Simulation summary

chalcopyrite BeGeAs₂, Ge on the As site (Ge(As)) by r²SCAN with HSE06 band edges → PL band width W(300 K) for electron capture by the 0 state 0.24 eV
trigonal BaCa₂MgSi₂O₈ (#147), vacant Ba site (Va(Ba)) by r²SCAN with HSE06 band edges (remark: further charges may be stable) → PL band width W(300 K) for electron capture by the -1 state 0.81 eV
tetragonal ThNI (#129), vacant N site (Va(N)) by r²SCAN+rVV10 with HSE06 band edges (remark: further charges may be stable) → emission FWHM at 300 K for hole capture in charge state +1 0.40 eV
orthorhombic SrTeO₄ (#60), H interstitial defect (Hᵢ) by r²SCAN with HSE06 band edges → emission FWHM at 300 K for hole capture in charge state -1 0.72 eV
α-Bi₂Ti₄O₁₁, Ti self-interstitial (Tiᵢ) by r²SCAN with HSE06 band edges (remark: further charges may be stable) → emission FWHM at 300 K for hole capture in charge state 0 0.49 eV
brannerite-type CdV₂O₆ (#12), N incorporated on the O sublattice (N(O)), 4i site at (0.33, 0, 0.87) by r²SCAN with HSE06 band edges → PL band width W(300 K) for electron capture by the 0 state 0.64 eV
tetragonal NaBH₄ (#137), Ge incorporated on the B sublattice (Ge(B)) by r²SCAN with HSE06 band edges → emission FWHM at 300 K for hole capture in charge state -1 0.83 eV
triclinic SrY₂Si₃O₁₀ (#2), Zr incorporated on the Y sublattice (Zr(Y)), 2i site at (0.34, 0.24, 0.69) by r²SCAN with HSE06 band edges → emission FWHM at 300 K for hole capture in charge state 0 0.75 eV
triclinic HfTiO₄ (#2), Ce incorporated on the Hf sublattice (Ce(Hf)) by HSE06 → emission FWHM at 300 K for hole capture in charge state -1 0.68 eV
SrAs2O6 (P-31m), O vacancy by r²SCAN with HSE06 band edges → emission FWHM at 300 K for hole capture in charge state +1 0.84 eV
rhombohedral MgCd₄Te₅ (#160), Te on the Cd site (Te(Cd)), Wyckoff position 3a (0, 0, 0.4) by r²SCAN+rVV10 with HSE06 band edges (remark: further charges may be stable) → emission FWHM at 300 K for hole capture in charge state -2 0.34 eV
AcCl3 (P63/m), interstitial Cl by r²SCAN+rVV10 with HSE06 band edges (remark: further charges may be stable) → PL band width W(300 K) for electron capture by the 0 state 0.58 eV
β-ThCl₄, Nb incorporated on the Th sublattice (Nb(Th)) by r²SCAN+rVV10 with HSE06 band edges (remark: further charges may be stable) → emission FWHM at 300 K for hole capture in charge state -1 0.46 eV
Ga4SnO7 (Pmn21), Sb on Sn's site by r²SCAN with HSE06 band edges (remark: further charges may be stable) → emission FWHM at 300 K for hole capture in charge state 0 0.73 eV
rutile TiO₂ (#136), Fe incorporated on the Ti sublattice (Fe(Ti)) by r²SCAN with HSE06 band edges (remark: further charges may be stable) → PL band width W(300 K) for electron capture by the 0 state 0.73 eV
gahnite (ZnAl₂O₄), N incorporated on the O sublattice (N(O)) by HSE06 → PL band width W(300 K) for electron capture by the 0 state 0.80 eV
monoclinic Sr₆Sc₂Al₄O₁₅ (#5), Fe incorporated on the Sc sublattice (Fe(Sc)) by r²SCAN with HSE06 band edges (remark: further charges may be stable) → emission FWHM at 300 K for hole capture in charge state -1 0.70 eV
MgZnTe2 (I-42d), Te vacancy by r²SCAN+rVV10 with HSE06 band edges (remark: further charges may be stable) → PL band width W(300 K) for electron capture by the +2 state 0.50 eV
3R-MoSe2 (R3m), Fe on Mo's site by r²SCAN+rVV10 with HSE06 band edges → PL band width W(300 K) for electron capture by the 0 state 0.16 eV
tetragonal LaCuOS (#129), O on the S site (O(S)) by r²SCAN with HSE06 band edges → emission FWHM at 300 K for hole capture in charge state -2 0.42 eV
hexagonal Sc₂O₂S (#194), vacant O site (Va(O)) by r²SCAN with HSE06 band edges (remark: further charges may be stable) → PL band width W(300 K) for electron capture by the +2 state 0.45 eV
tetragonal Zn₄BeS₅ (#119), vacant S site (Va(S)), 2c (0, 0.5, 0.25) by r²SCAN with HSE06 band edges → PL band width W(300 K) for electron capture by the +2 state 0.52 eV
rhombohedral CaCN₂ (#166), vacant Ca site (Va(Ca)) by r²SCAN with HSE06 band edges → PL band width W(300 K) for electron capture by the -1 state 0.58 eV
orthorhombic Ca₂Al₂Sn₂O₉ (#60), vacant Sn site (Va(Sn)) by r²SCAN with HSE06 band edges (remark: further charges may be stable) → PL band width W(300 K) for electron capture by the +1 state 0.72 eV
orthorhombic KSnO(PO₄) (#33), Sb incorporated on the Sn sublattice (Sb(Sn)), Wyckoff position 4a (0.25, 0.75, 0.8) by r²SCAN with HSE06 band edges (remark: further charges may be stable) → emission FWHM at 300 K for hole capture in charge state -1 0.77 eV
zinc-blende AlAs (F-43m), Al on As's site by r²SCAN with HSE06 band edges → emission FWHM at 300 K for hole capture in charge state -1 0.30 eV
monoclinic La₂Zr₂O₇ (#12), N incorporated on the O sublattice (N(O)), 4i site at (0.44, 0, 0.72) by r²SCAN with HSE06 band edges → PL band width W(300 K) for electron capture by the 0 state 0.69 eV
2H-MoS2 (P63/mmc), interstitial N by DD-RSH-CAM → emission FWHM at 300 K for hole capture in charge state -1 0.17 eV
orthorhombic Bi₂W₂O₉ (#60), Pb incorporated on the Bi sublattice (Pb(Bi)) by r²SCAN with HSE06 band edges → PL band width W(300 K) for electron capture by the 0 state 0.60 eV
Zn2SeS (R3m), Se on Zn's site, site 3a at 0 0 0 by r²SCAN with HSE06 band edges (remark: further charges may be stable) → emission FWHM at 300 K for hole capture in charge state -2 0.44 eV
rhombohedral HgIn₄P₄S (#160), Ni incorporated on the In sublattice (Ni(In)), Wyckoff position 3a (0, 0, 0.4) by r²SCAN+rVV10 with HSE06 band edges → PL band width W(300 K) for electron capture by the 0 state 0.27 eV
rhombohedral ZnInGaO₄ (#160), Ag interstitial defect (Agᵢ) by HSE06 → PL band width W(300 K) for electron capture by the +2 state 0.63 eV